First-principles data

With r2SCAN+rVV10, we obtain for the reaction Hf-O + NH3 → Hf-NH2 + H-O of one molecule with one Hf-O bond in vitreous HfSiO4 (at one 1.97 Å bond picked for a low transition state and for a low product, with the attacked Hf bonded to 6 O, and the leaving O to 2 Hf at an angle of 107° to the bond, with the molecule beside it, before it reacts) (remark: a learned potential made the glass; other bonds change too) a partial charge of the attacked hafnium from Bader analysis of 2.63 e, a Bader charge on the leaving O atom of -1.20 e, a Bader charge q of the N from the incoming molecule of -1.30 e and a net atomic charge of the transferred H from Bader analysis of 0.42 e.
With r2SCAN+rVV10, we obtain for the reaction Hf-O + H2 → Hf-H + H-O of one molecule with one Hf-O bond in vitreous HfO2 (at one 2.17 Å bond picked as typical, with the attacked Hf bonded to 7 O, and the leaving O to 4 Hf at angles of 101°, 106° and 130° to the bond, before the molecule comes) (remark: a learned potential made the glass) a partial charge of the attacked hafnium from Bader analysis of 2.66 e and a Bader charge on the leaving O atom of -1.31 e.
With r2SCAN+rVV10, we obtain for the reaction Hf-O + H2O → Hf-OH + H-O of one molecule with one Hf-O bond in vitreous Hf2Si2O5N2 (at one 2.11 Å bond picked as typical, with the attacked Hf bonded to 4 O and 2 N, and the leaving O to 1 Si and 2 Hf at angles of 97° and 100° to the bond, at the transition state) (remark: a learned potential made the glass; other bonds change too; the attacked bond doesn't fully break; a higher saddle may lie on the way) a partial charge of the attacked hafnium from Bader analysis of 2.53 e, a Bader charge on the leaving O atom of -1.45 e, a Bader charge q of the O from the incoming molecule of -1.34 e and a net atomic charge of the transferred H from Bader analysis of 0.62 e.